Calculated properties

a mean-field microkinetic model on rev-vdW-DF2 (worse than guessing on published processes) predicts that a three-pulse ALD cycle of NiCp2 then HI then H2 depositing Ni thermally on Ni(111) (doses: 10 Pa for 2 s then 100 Pa for 10 s then 100 Pa for 10 s, with 5 s purges) (remark: this model missed its lab check; the model has no sink for the precursor's carbon, so any that stays limits growth; by-products leave only because the model's crowding weakens their binding; self-limited growth) has a net growth per cycle of nickel at a deposition temperature of 300 °C of 1.6 atoms/nm².
a mean-field microkinetic model on r2SCAN+rVV10//rev-vdW-DF2 (worse than guessing on published processes) gives thermal ALD of NiSi2 on Si-terminated NiSi2(111) from Ni(EtCp)2, then SiHCl3, then H2 (doses: 10 Pa for 2 s then 100 Pa for 10 s then 100 Pa for 10 s, with 5 s purges) (remark: this model missed its lab check; growth from the precursor alone may be false; the model has no sink for the precursor's carbon, so any that stays limits growth; saturation is unsure, as dense layers rebuild the surface; unlimited, CVD-like growth from an endless supply of gas, off the film's composition, with solid C favoured) a net growth per cycle of nickel at a deposition temperature of 300 °C of 1.2 atoms/nm², a net growth per cycle of silicon at a deposition temperature of 300 °C of 0.017 atoms/nm², a net growth per cycle of nickel at a deposition temperature of 400 °C of 21 atoms/nm² and a net growth per cycle of silicon at a deposition temperature of 400 °C of 0.43 atoms/nm².